Computed values

formula  space group  case  method  K_0 [GPa]
In4SnTe4 (indium tin telluride)  Pa-3, No. 205  -  r²SCAN+rVV10  25
Ta3RhGe2C  Fd-3m, No. 227  -  DFT-r2SCAN  235
Ta3Mo8N18  Amm2  -  DFT-r2SCAN  269
Cu29Se16 (copper selenide)  P1, No. 1  -  DFT-r2SCAN  28
LiMgAl4V6O16  R-3m  -  DFT-r2SCAN  203
Y2MgHfS6  P21/c  -  DFT-r2SCAN  78
Ta-Pd compound TaPd2  Immm, No. 71  -  DFT (LDA)  251
Sc4HfSiO4(AsO4)4  Imma, No. 74  -  DFT-r2SCAN  175
Mg15ZnO16 (magnesium zinc oxide)  Im-3m, No. 229  -  r²SCAN+rVV10  171
CuAlBPN4  I-4, No. 82  -  r²SCAN+rVV10  272
TiFeCo2  P4/mmm  -  DFT-r2SCAN  181
AgZnF4 (silver zinc fluoride)  P21/c, No. 14  -  DFT-r2SCAN  55
SmTiO2N  Pmc21  -  DFT-r2SCAN  198
ScHf2In2N2 (scandium hafnium indium nitride)  P-3m1, No. 164  spin-paired calculation  DFT-r2SCAN  140
AuVO4  C2/c  -  DFT-r2SCAN  30
ZrSn2O4 (zirconium tin oxide)  P21/c, No. 14  -  r²SCAN+rVV10  45
Cd4TeSe3  P-43m, No. 215  -  r²SCAN+rVV10  51
silicon monotelluride  P21/c, No. 14  -  r²SCAN+rVV10  26
La-Sn compound La5Sn4  Pnma, No. 62  -  DFT-r2SCAN  48
CsTa14W2Si16N40  Amm2, No. 38  -  DFT-r2SCAN  82
NiPtO3 (nickel platinum oxide)  R3c, No. 161  -  r²SCAN+U  223
AgUVO6 (silver uranium vanadium oxide)  P21/c, No. 14  -  r²SCAN+rVV10  58
TiV4O12 (titanium vanadium oxide)  P213, No. 198  -  DFT-r2SCAN  62
bismuthyl nitrate  Aem2, No. 39  -  r²SCAN+rVV10  41
Sr8Ca8Y7Ru8O45(BO3)  P1  -  DFT-r2SCAN  135
GaTeBr  P3m1, No. 156  -  r²SCAN+D4  21
MgAl2SiP4  I-42m, No. 121  -  DFT-r2SCAN  85
ScInTe2 (scandium indium telluride)  R-3m, No. 166  -  DFT-r2SCAN  34
Pd6GaO8 (palladium gallium oxide)  Fm-3m, No. 225  -  DFT-r2SCAN  164
BaInAsTe  P21/c  -  r²SCAN+rVV10  24
GaZrF7 (gallium zirconium fluoride)  Pnma, No. 62  -  DFT-r2SCAN  82
Ba2TeSe  R-3m, No. 166  -  r²SCAN+rVV10  36